splitting of cyclo[C(CH2CH3)(SiH2)CHCHCHCH] into cyclo[C(CH2CH3)(SiH)CHCHCHCH] and atomic hydrogen on silicon-terminated IrSi(011) (all species adsorbed, axes b < a < c) / RPBE//rev-vdW-DF2 (remark: the saddle has no imaginary mode on a rigid slab) / transition-state energy relative to the adsorbed reactant: 0.04 eV
elementary step CCHO* + * → HCO* + C* on Ru(0001) / optB88-vdW//rev-vdW-DF2 (remark: the same calculation in rev-vdW-DF2 missed its lab check) / transition-state energy relative to the adsorbed reactant: 0.56 eV
loss of one CH3CH(CH2)CH3 ligand from Al(CH3CH(CH2)CH3)2(Cp)* to give Al(CH3CH(CH2)CH3)(Cp)* and CH3CH(CH2)CH3* on the Al/Sc termination of Al3Sc(111) / optB88-vdW//rev-vdW-DF2 (remark: the same calculation in rev-vdW-DF2 missed its lab check) / transition-state energy relative to the adsorbed reactant: 0.54 eV / transition-state energy referenced to the vapor-phase reactant: -1.13 eV
the reaction cyclo[CH(SiI3)CHCHCHCH]* → cyclo[CH(SiI2)CHCHCHCH]* + I* on Si-terminated PtSi(011) (axes b < a < c) / r2SCAN+rVV10//rev-vdW-DF2 (remark: the same calculation in rev-vdW-DF2 missed its lab check) / transition-state energy relative to the adsorbed reactant: 0.67 eV / transition-state energy referenced to the vapor-phase reactant: -2.06 eV
the reaction Co(CH2CHCH2)(CO)3* → Co(CO)3* + CH2CHCH2* on Al/Co-terminated CoAl(110) / optB88-vdW//rev-vdW-DF2 (remark: the same calculation in rev-vdW-DF2 missed its lab check; the program warned about an electronic state) / transition-state energy relative to the adsorbed reactant: 0.48 eV / transition-state energy referenced to the vapor-phase reactant: -0.06 eV
reaction Co(cyclo[C(CHCH3)CHCHCHCH])(EtCp)* → Co(EtCp)* + cyclo[C(CHCH3)CHCHCHCH]* on Co(0001) / RPBE//rev-vdW-DF2 / transition-state energy relative to the adsorbed reactant: 0.81 eV
BO_ads → B_ads + O_ads on TaSi2(10-12), Si-terminated / RPBE//rev-vdW-DF2 / transition-state energy relative to the adsorbed reactant: 0.69 eV
dissociation of adsorbed PF2O into adsorbed PFO and F on Mo(110) / RPBE//rev-vdW-DF2 / transition-state energy relative to the adsorbed reactant: 0.52 eV
the reaction BH3* → BH2* + H* on Ni(111) / rev-vdW-DF2 (remark: this method missed its lab check) / transition-state energy relative to the adsorbed reactant: 0.24 eV / transition-state energy referenced to the vapor-phase reactant: -2.05 eV
reaction Al(dmap)I2* → Al(dmap)I* + I* on Al-terminated θ-CuAl2(001), dmap: 1-dimethylamino-2-propoxide / rev-vdW-DF2 (remark: this method missed its lab check) / transition-state energy relative to the adsorbed reactant: 0.05 eV / transition-state energy referenced to the vapor-phase reactant: -2.10 eV
dissociation of adsorbed COOH into adsorbed COH and O on Rh(111) / RPBE//rev-vdW-DF2 / transition-state energy relative to the adsorbed reactant: 1.72 eV
*CH3CH2CH2 → *CH3CH2CH + *H on the Co/Si-terminated CoSi(100) facet / RPBE//rev-vdW-DF2 / transition-state energy relative to the adsorbed reactant: 0.60 eV
SiClF* → SiF* + Cl* on the Si-terminated NbSi2(10-12) surface / rev-vdW-DF2 (remark: this method missed its lab check) / transition-state energy relative to the adsorbed reactant: 0.20 eV
CH_ad → Cad + H_ad on Co/Si-terminated CoSi2(110) / RPBE//rev-vdW-DF2 / transition-state energy relative to the adsorbed reactant: 1.86 eV
*TiNI3 → *TiNI2 + *I on the N/Ti-terminated TiN(100) facet / rev-vdW-DF2 (remark: this method missed its lab check) / transition-state energy relative to the adsorbed reactant: 0.32 eV
the reaction CNH2* → NH2* + C* on Si-terminated C49-TiSi2(021) (axes a < c < b) / r2SCAN+rVV10//rev-vdW-DF2 (remark: the same calculation in rev-vdW-DF2 missed its lab check) / transition-state energy relative to the adsorbed reactant: 0.52 eV
elementary step Mo(NH3)Br4* → Mo(HBr)(NH2)Br3* on β-Mo2N(001) with Mo/N termination / rev-vdW-DF2 (remark: this method missed its lab check) / transition-state energy relative to the adsorbed reactant: 1.42 eV
BO_ads → B_ads + O_ads on Al3Ti(110), Al-terminated / rev-vdW-DF2 (remark: this method missed its lab check) / transition-state energy relative to the adsorbed reactant: 1.25 eV
the reaction WO2Cl* → WO2* + Cl* on W(110) / rev-vdW-DF2 (remark: this method missed its lab check) / transition-state energy relative to the adsorbed reactant: 0.40 eV
dissociation of adsorbed CCH2CHC into adsorbed CCHCHC and H on Ir(211) / optB88-vdW//rev-vdW-DF2 (remark: the same calculation in rev-vdW-DF2 missed its lab check) / transition-state energy relative to the adsorbed reactant: 1.11 eV
the reaction SiHF3* → SiF3* + H* on Ru/Si-terminated CsCl-type RuSi(110) / r2SCAN+rVV10//rev-vdW-DF2 (remark: the same calculation in rev-vdW-DF2 missed its lab check; a pose with a barely broken bond is lower; the path may rise further; it probably has a faster way to split; only an estimate, as no saddle converged) / transition-state energy relative to the adsorbed reactant: 0.06 eV
*Al(CH3)2Cl2 → *Al(CH3)2Cl + *Cl on the Al/Ir-terminated IrAl(110) facet / r2SCAN+rVV10//rev-vdW-DF2 (remark: the same calculation in rev-vdW-DF2 missed its lab check) / transition-state energy relative to the adsorbed reactant: 0.23 eV
the reaction CH2CNCH2* → CH2CN* + CH2* on Si-terminated NiSi2(111) / optB88-vdW//rev-vdW-DF2 (remark: the same calculation in rev-vdW-DF2 missed its lab check) / transition-state energy relative to the adsorbed reactant: 0.87 eV
*CHOH → *COH + *H on the Ni/Si-terminated NiSi(111) facet / RPBE//rev-vdW-DF2 / transition-state energy relative to the adsorbed reactant: 0.88 eV